1. orthorhombic scandium indium nitride Sc2InN3 (space group Immm, no. 71): r²SCAN energy of mixing from ScN and InN in the Fm-3m structure 37.34 meV/atom
2. tetragonal scandium indium nitride ScInN2 (space group P4/mmm, no. 123): LAK energy of mixing from ScN and InN in the Fm-3m structure 61.43 meV/atom